First-principles data

Within r2SCAN, Ir₃ZrY₂ (P3̄m1, no. 164) is found to have a D_calc of 12.15 g/cm3, an average distance from each atom to its closest neighbor of 2.848 Å, a lattice parameter a of 4.753 Å, a length of lattice vector c of 5.908 Å and a mean radius of the first coordination shell around the iridium site of 3.065 Å. BaSrAuBi (F-43m) was studied in PBEsol, where its mean atomic volume equals 32.4 Å³ per atom.